Computed values

r2SCAN+rVV10 gives h-BN-like ZnO with 16.7% Mg substitution on the cation sublattice, layers constrained to be planar (clamped to the wurtzite phase's (0001) plane at +2% biaxial strain, one quasi-random Zn40Mg8O48 cell) (remark: not checked against measurements) a total energy difference with respect to the wurtzite-phase film of 124.8 meV per formula unit.
r²SCAN gives h-BN-like ZnO with 66.7% Mg substitution on the cation sublattice, layers constrained to be planar (clamped to the wurtzite phase's (0001) plane at +2% biaxial strain, one quasi-random Mg32Zn16O48 cell) (remark: not checked against measurements) a total energy difference with respect to the wurtzite-phase film of 40.1 meV per formula unit.
HSE06 on r2SCAN+rVV10 geometries predicts that layered hexagonal (held flat) AlN with Gd on 8.33% of the cation sites (clamped to the wurtzite phase's (0001) plane at +2% biaxial strain, one quasi-random Al44Gd4N48 cell) (remark: not checked against measurements) has a total energy difference with respect to the wurtzite-phase film of 286.3 meV per formula unit.
r²SCAN predicts that h-BN-like AlN with 16.7% Lu substitution on the cation sublattice, layers constrained to be planar (clamped to the wurtzite phase's (0001) plane at -1% biaxial strain, one quasi-random Al40Lu8N48 cell) (remark: not checked against measurements) has a total energy difference with respect to the wurtzite-phase film of 459.3 meV per formula unit.